monoclinic Hf1 O5 Pb1 Si1 (C2/c)
functional: DFT (PBEsol)
mean atomic volume: 13.5 Å3/atom

tetragonal Ag1 Ga2 Li1 Se4 (I-4)
functional: DFT (r2SCAN)
C13: 40.61 GPa
C33: 60.34 GPa
C44: 26.84 GPa
νH: 0.322
longitudinal sound speed in the polycrystalline material: 3.848 km s⁻¹
polycrystalline shear wave velocity: 1.970 km s⁻¹

monoclinic Ag1 Au1 O2 Sr1 (C2/c)
functional: PBE0
calculated bandgap energy: 3.29 eV

CuGeSiP3 (Cm), -2.25% biaxial strain in the (100) plane
functional: PET-OMat-S (machine-learned potential)
elastic strain energy: 10.74 meV/atom
half-trace of the in-plane stress tensor (compression negative): -4.090 GPa

tetragonal Cu1 Mg1 P1 (P4/nmm)
functional: HSE12
calculated minimum direct band gap: 1.464 eV
orientationally averaged effective hole mass (harmonic average): 0.205 mₑ
GH: 50.89 GPa
Young's modulus (Voigt–Reuss–Hill average): 129.9 GPa
C11: 187.3 GPa
C12: 24.45 GPa

rhombohedral C5 Nb2 W1 Zr2 (R-3m)
functional: PET-OMAD-S (machine-learned potential)
C44: 193.2 GPa
νH: 0.254
longitudinal sound speed in the polycrystalline material: 7.317 km s⁻¹
polycrystalline shear wave velocity: 4.204 km s⁻¹
Debye characteristic temperature from elastic data: 617.0 K

hexagonal Pd2 Sc3 Sn4 (P-6)
functional: PET-OMAD-S (machine-learned potential)
C44: 34.41 GPa
νH: 0.350
longitudinal sound speed in the polycrystalline material: 4.220 km s⁻¹
polycrystalline shear wave velocity: 2.026 km s⁻¹
Debye characteristic temperature from elastic data: 247.4 K

Mo4CoRh (F-43m), on the lattice of Cr4CoRh
functional: DFT (r2SCAN)
bulk modulus: 640 GPa